r²SCAN+rVV10 run on 4H-SiC(0001), with one H on each top Si atom, after replacing 3.1 H per nm² by Cl, 0.98 nm² cell (remark: on the hexagonally stacked one of this polytype's two terraces) finished: initial mean Bader charge of surface Si later bonded to 1 added Cl = 2.87 e, final-state mean Bader charge of surface silicon bonded to 1 added Cl = 2.93 e, pre-modification average Si–C back-bond distance (bonds that remain unbroken) at surface Si sites that bind 1 added Cl = 1.879 Å, mean bond distance from surface Si carrying 1 added Cl to its back-bonded C neighbors, intact bonds, after modification = 1.869 Å
DFT-HSE06 run on diamond cubic Si (Fd-3m, no. 227), Ag_{Si} defect, charge +1, spin 1, about Cs symmetry, nucleus: Si with 4 Si at 2.35 to 2.36 Å, 6.79 Å from the atom with the most spin, mean of 5 alike (remark: the ground state is unsure) finished: spin density integrated over the atom's Voronoi cell = 0.032 electrons, local s-channel spin population (PAW-sphere projection) = 0.002 electrons, p-orbital spin population in the atom's PAW sphere = 0.013 electrons, d-projected spin magnetization within the atom's PAW sphere = 0.001 electrons
r²SCAN+rVV10//rev-vdW-DF2 run on reaction Ir(Me-amd)(CO)2* → Ir(Me-amd)(CO)* + CO* on Ir(111) precovered with 7.4 O per nm², 1.61 nm² cell, Me-amd: N,N'-dimethylacetamidinate (remark: the same calculation in rev-vdW-DF2 missed its lab check on clean surfaces' barriers; the barrier may be too high, as the path starts above the reactants' lowest state) finished: activation energy (E_a) relative to the adsorbed reactant state = 0.57 eV, transition-state level on the energy profile, with the gas-phase reactant as zero = -2.43 eV, change in transition-state energy from the clean surface, with both energies relative to the gas = 1.56 eV
rev-vdW-DF2//r²SCAN+rVV10 run on OH-functionalized amorphous SiO2 (4.1 groups/nm²), reaction (O)2AlCl* + H2O → (O)2Al(OH)* + HCl (co-reactant's ligand exchange; following O-H* + AlCl3 → O-AlCl2* + HCl and then O-H* + O-AlCl2* → (O)2AlCl* + HCl; the grafted Al is bonded to two O and one OH of the surface), 1.45 nm² surface cell (remark: not checked against measurements; includes a rearrangement of the surface; one patch of a glass that a learned potential made) finished: initial-state adsorption energy ΔE_ads (negative if energetically favourable) = -1.28 eV